Ba2Au2SnSbGe4 [Amm2]
functional: HSE06 hybrid DFT
density of electronic states g(E) within roughly 0.2 eV on either side of the Fermi level: 0.261 states/eV per atom

Sc2CuGa [P4/mmm]
functional: r²SCAN+rVV10
density of electronic states g(E) within roughly 0.2 eV on either side of the Fermi level: 0.719 states/eV per atom

SrPt3Al2 [P6/mmm, no. 191]
functional: WC
density of electronic states g(E) within roughly 0.2 eV on either side of the Fermi level: 0.280 states/eV per atom

CdRhPdZn [F-43m, no. 216]
functional: WC
density of electronic states g(E) within roughly 0.2 eV on either side of the Fermi level: 0.228 states/eV per atom
mean carrier speed at the Fermi energy: 7.846 10⁵ m/s

TiAl4 [I4/m, no. 87]
functional: DFT (PBEsol)
density of electronic states g(E) within roughly 0.2 eV on either side of the Fermi level: 0.653 states/eV per atom
Drude ħω_p (rms average over x, y and z): 3.813 eV
basal-plane Drude plasma energy ħω_p: 4.221 eV
intraband plasma energy for polarisation parallel to the c axis: 2.825 eV
orientationally averaged ρλ figure of merit: 12.35 10⁻¹⁶ Ω m²
resistivity–mean free path product in the basal plane: 10.30 10⁻¹⁶ Ω m²

FeCo2PdN [P4/mmm, no. 123], under +3.38% shear between [110] and [001]
functional: SCAN
density of electronic states g(E) within roughly 0.2 eV on either side of the Fermi level: 0.556 states/eV per atom
spin polarization around the Fermi energy: -74.74 %
maximum spin magnetic moment on a single atom: 3.027 μ_B

Mg3PtSi3Ge2 [P-62m], on the lattice of Mg3PtGa3Ge2
functional: DFT (PBEsol)
density of electronic states g(E) within roughly 0.2 eV on either side of the Fermi level: 0.336 states/eV per atom

TaNb2S2Se4 [P3m1, no. 156]
functional: r²SCAN+rVV10
density of electronic states g(E) within roughly 0.2 eV on either side of the Fermi level: 0.605 states/eV per atom

Pt3In [Cmmm, no. 65]
functional: r2SCAN meta-GGA
density of electronic states g(E) within roughly 0.2 eV on either side of the Fermi level: 0.502 states/eV per atom
mean carrier speed at the Fermi energy: 5.054 10⁵ m/s
Drude ħω_p (rms average over x, y and z): 4.919 eV
orientationally averaged ρλ figure of merit: 12.95 10⁻¹⁶ Ω m²
energy relative to the Pm-3m phase: 90.02 meV/atom

In3GaBi4 [I-42m]
functional: DFT-LDA
density of electronic states g(E) within roughly 0.2 eV on either side of the Fermi level: 0.082 states/eV per atom

Ti3Pd5 [P4/mmm, no. 123], +1.5% (001) biaxial strain
functional: r2SCAN meta-GGA
density of electronic states g(E) within roughly 0.2 eV on either side of the Fermi level: 0.596 states/eV per atom
energy difference ΔE with respect to the unstrained lattice: 5.529 meV/atom
mean biaxial stress (tension positive): 3.881 GPa

NiAsTe [Pmn21, no. 31], using the NiAsSe cell parameters
functional: DFT (PBEsol)
density of electronic states g(E) within roughly 0.2 eV on either side of the Fermi level: 0.456 states/eV per atom